Computed values

C12H4I4O2S4 (space group P-1) by rVV10 => lowest optical phonon at the zone centre (negative if imaginary) 36.68 cm⁻¹